1. Zr8CN (#225): r2SCAN E_f -0.6 eV/atom
2. Ca2Se3 (I41md): r2SCAN cell volume per atom 25 Å³/atom
3. Mg3ZnGe2O8 (#164): r2SCAN+rVV10 cell volume per atom 11 Å³/atom
4. Cs2Ac2SeS3 (Pm): r2SCAN (remark: without LO-TO splitting) highest optical phonon frequency at Γ 230 cm^-1
5. BaLaTeS (C2/m): PET-OMAD-S (machine-learned potential) cell volume per atom 32 Å³/atom
6. PtZn2 (#139): rMS-RPBEl N(E) within ~0.2 eV of E_F 0.382 states/eV per atom, avg. Fermi velocity v_F 6.844 10⁵ m/s
7. ScZr3 (#123), on the lattice of YZr3: r2SCAN room-temperature resistivity 87 μΩ-cm
8. MgS (#136): DSH calculated smallest valence-to-conduction band gap at the same k-point 5.479 eV
9. V2PtSi2 (#71): PBEsol bulk modulus K 205 GPa
10. monoclinic CaSi2O5: r2SCANh calculated smallest valence-to-conduction band gap at the same k-point 6.997 eV
11. Ta4V4Al3Sn (P2/m): MACE-MPA-0 (machine-learned potential) bulk modulus K 115 GPa
12. SnO (Pmn21), -1% biaxial strain in the (001) plane: mBEEF calculated electronic band gap 1.6 eV; vs observed: unstrained SnO (P4/nmm): band gap = 0.7 eV